formula; space group; case; method; remark; axial ⁹¹Zr hyperfine coupling b (A∥ = a + 2b) [MHz]
ordered Hf0.5Zr0.5O2; No. 7; Sc_Hf-Ta_Hf pair, polar orthorhombic phase, Hf and Zr in alternate (001) planes, charge +1, spin 1/2, about C1 symmetry, nucleus: Zr with 7 O at 2.02 to 2.27 Å, 2.27 Å from the atom with the most spin; r2SCAN on HSE06 geometries; "the isotropic part lacks core polarization; in a test radical the isotropic part was over 25% off the all-electron value"; 0.43
m-O2Zr; -; Be_Zr defect, charge -1, spin 1/2, about C1 symmetry, nucleus: Zr with 7 O at 2.03 to 2.38 Å, 2.12 Å from the atom with the most spin; DD-PBE0 on HSE06 geometries; "this charge is never the stable one; the isotropic part lacks core polarization"; -1.12
ZrSiO4; I41/amd; Y on Zr's site, charge +1, spin 1, about C1 symmetry, nucleus: Zr with 8 O at 2.06 to 2.31 Å, 7.08 Å from the atom with the most spin; DD-PBE0 on HSE06 geometries; the isotropic part lacks core polarization; 0.27
AlN; -; Zr_Al-H_i pair, charge -1, spin 1/2, about Cs symmetry, nucleus: Zr with 1 H at 1.85 Å and 5 N at 2.09 to 2.81 Å, part of the defect and with the most spin; PBEsol on HSE06 geometries; "hardly checked against measurements for such a metal; the orbital term is left out, and may be large; the isotropic part lacks core polarization"; -13.1